Simulation summary

According to DFT-PBEsol, a neutral Si vacancy (next to 6 Ir and 3 Ti) in Ti3Ir3GeSi2 (space group P3) (27-atom cell) has an average outward displacement of the defect's nearest neighbors of -0.170 Å and a maximum atomic displacement in the host lattice of 0.267 Å.

At the DFT-PBE level, a neutral Si-on-Ge antisite (site 4 of 4) in Ge4Si (space group P-1) (30-atom cell) shows an average outward displacement of the defect's nearest neighbors of -0.045 Å and a maximum atomic displacement in the host lattice of 0.046 Å.